Simulation summary

- BaBiBS4 [C2/m], Sn on Bi's site: r²SCAN with HSE06 band edges (remark: further charges may be stable) (1+/1-) charge transition level above the VBM 1.17 eV, (1+/1-) charge transition level below the CBM 1.61 eV
- Ca2V2O7 [C2/m], Mo on V's site: DD-RSH-CAM (1+/1-) charge transition level above the VBM 4.45 eV, (1+/1-) charge transition level below the CBM 2.29 eV
- Sr₄SbAsO [I4mm], Sb vacancy: r²SCAN+rVV10 with HSE06 band edges (2+/1+) charge transition level above the VBM 0.59 eV, (2+/1+) charge transition level below the CBM 1.15 eV, (1+/0) charge transition level above the VBM 1.73 eV, (1+/0) charge transition level below the CBM 0.01 eV
- Ga₄AlSb₅ [R3m], substitutional Si on the Ga site, position 3a, x/a = 0, y/b = 0, z/c = 0.6: r²SCAN+rVV10 with HSE06 band edges (1+/0) charge transition level above the VBM 0.96 eV, (1+/0) charge transition level below the CBM 0.00 eV
- tetragonal rutile SnO₂, substitutional Ni on the Sn site: DFT-HSE06 (2+/1+) charge transition level above the VBM 0.22 eV, (2+/1+) charge transition level below the CBM 2.61 eV, (1+/0) charge transition level above the VBM 0.37 eV, (1+/0) charge transition level below the CBM 2.47 eV, (0/1-) charge transition level above the VBM 1.32 eV, (0/1-) charge transition level below the CBM 1.52 eV
- CuGaTeSe [Cc], N on Se's site: DD-RSH-CAM (0/1-) charge transition level above the VBM 0.04 eV, (0/1-) charge transition level below the CBM 1.72 eV
- C₃H₁₂NNaO₈P₂ [P-1], substitutional F on the O site, Wyckoff 2i, at 0.36 0.3 0.97 in direct coordinates: DFT-HSE06 (1+/1-) charge transition level above the VBM 3.40 eV, (1+/1-) charge transition level below the CBM 3.27 eV
- stannite CuZn2GaSe4 [I-42m], Se vacancy: r²SCAN with HSE06 band edges (2+/0) charge transition level above the VBM 0.56 eV, (2+/0) charge transition level below the CBM 1.24 eV, (0/1-) charge transition level above the VBM 1.64 eV, (0/1-) charge transition level below the CBM 0.16 eV, (1-/2-) charge transition level above the VBM 1.77 eV, (1-/2-) charge transition level below the CBM 0.03 eV